rev-vdW-DF2 run on bilayer of H-MoSTe (Te-Mo-S from the bottom) on H-MoSTe (S-Mo-Te from the bottom) sliding from AbA BcB to AbA CaC stacking, stacking order: bottom → top, anions: uppercase (remark: not checked against measurements; sensitive to the choice of valence shells) finished: interlayer binding energy = 22.34 meV/Å², sliding barrier = 15.08 meV per unit cell, sliding barrier per area = 1.559 meV/Å², peak interlayer shear stress = 408 MPa
rev-vdW-DF2 run on AlSe monolayer with the GaSe structure on polar monolayer Ga2Se3 with the α-In2Se3 structure, 1×1 on 1×1 supercell, polar layer strained to match, its dipole pointing toward the GaSe-type AlSe on its fourfold side (remark: not checked against measurements; sensitive to the choice of valence shells) finished: interlayer binding energy = 16.23 meV/Å², interlayer spacing between the facing atomic planes = 3.240 Å
optB86b-vdW run on 5-layer stack of BN in Ab Bc Cb Ac Cb stacking, stacking order: bottom → top, anions: uppercase (remark: not checked against measurements; this method probably binds layers somewhat too strongly) finished: interlayer binding energy (per interface) = 25.47 meV/Å²
optB86b-vdW run on AbA-BcB-CbC-BcB-stacked 4-layer MoS2, stacking order: bottom → top, anions: uppercase (remark: not checked against measurements; this method probably binds layers somewhat too strongly) finished: interlayer binding energy (per interface) = 25.30 meV/Å²
LDA run on a parallel bilayer of Bi2Se3 sliding from AbCaB CaBcA to AbCaB AbCaB stacking, sites lettered from the bottom, anions in capitals (remark: not checked against measurements; the LDA lacks long-range dispersion) finished: interlayer binding energy (in AbCaB CaBcA stacking) = 16.89 meV/Å²
rev-vdW-DF2 run on SnSe2 monolayer on a polar CuBiP2Se6 monolayer, √3×√3 overlayer rotated by 30° on a 1×1 polar layer strained to match it, the polar layer's out-of-plane polarization pointing into SnSe2, which sits on the side holding the Cu (remark: not checked against measurements; sensitive to the choice of valence shells) finished: interlayer binding energy = 18.31 meV/Å², interlayer spacing between the facing atomic planes = 3.020 Å
r²SCAN+rVV10 run on bilayer of GaSe-type GaInS2 (S-In-Ga-S from the bottom) on HfSe2 sliding from AbC AbbA to AbC BccB stacking, stacking listed bottom to top, anions in uppercase, layers strained to a common in-plane lattice constant (remark: not checked against measurements) finished: interlayer binding energy (in AbC AbbA stacking) = 16.36 meV/Å², sliding barrier (out of AbC AbbA stacking) = 19.19 meV per unit cell, sliding barrier per area (out of AbC AbbA stacking) = 1.594 meV/Å², sliding barrier (out of AbC BccB stacking) = 9.26 meV per unit cell
rev-vdW-DF2 run on van der Waals heterostructure of monolayer WS2 on polar monolayer Al2Se3 (α-In2Se3 structure), 2×2 WS2 on the octahedral side of a √3×√3 polar layer strained to match, 30° twist, P away from WS2 (remark: not checked against measurements; sensitive to the choice of valence shells) finished: interlayer binding energy = 16.66 meV/Å², interlayer spacing between the facing atomic planes = 3.400 Å
LDA run on bilayer of HfSSe (S-Hf-Se from the bottom) sliding from AbC AbC to AbC BcA stacking, stacking order: bottom → top, anions: uppercase (remark: not checked against measurements; the LDA lacks long-range dispersion) finished: interlayer binding energy (in AbC AbC stacking) = 12.94 meV/Å²
LDA run on antiparallel bilayer of GaSe-type AlSe on HfSe2 sliding from AbC AccA to AbC BaaB stacking, stacking listed bottom to top, anions in uppercase, layers strained to a common in-plane lattice constant (remark: not checked against measurements; the LDA lacks long-range dispersion) finished: interlayer binding energy (in AbC AccA stacking) = 10.98 meV/Å²
optB86b-vdW run on van der Waals heterostructure of monolayer SnSe2 on polar monolayer Al2Se3 (α-In2Se3 structure), cells: 1×1 on 1×1, polar layer: strained to match, dipole toward SnSe2, fourfold side at the interface (remark: not checked against measurements; rough, as the gap is nearly or fully closed; sensitive to the choice of valence shells) finished: interlayer binding energy = 19.94 meV/Å², interlayer spacing between the facing atomic planes = 3.130 Å
optB86b-vdW run on a 5-layer stack of WS2 in AbA CaC AbA BaB AcA stacking, sites lettered from the bottom, anions in capitals (remark: not checked against measurements; this method probably binds layers somewhat too strongly) finished: interlayer binding energy (per interface) = 25.17 meV/Å²